Calculated properties

HISS gives a (11-20)-oriented surface of ordered In0.4Al0.6P0.6Sb0.4 (R3m) (6.2 Å thick layer) an E_vac − E_VBM of 5.58 eV.